First-principles data

Pd₈Bi₄Se (space group Pmm2) by DFT (r2SCAN) => closest Pd–Se contact distance 2.51 Å, closest Pd–Bi contact distance 2.80 Å, nearest-neighbour spacing d(Pd–Pd) 2.86 Å
HfTiN2 (space group P4/mmm) by DFT (r2SCAN) => DOS(EF) (with SOC) 0.40 per eV per atom, cohesive energy per atom with spin-orbit coupling (SOC) 6.94 eV/atom
Sr₃CaSb₂O₉ (space group P2₁/c) by DFT (r2SCAN) => mean atomic volume 13.7 Å³ per atom
CsU(PO₄)₂ (space group C2/m) by r²SCAN+U => depth of the other spin channel's band edge below the valence band maximum 0.19 eV, opposite-spin CBM relative to the overall CBM 0.21 eV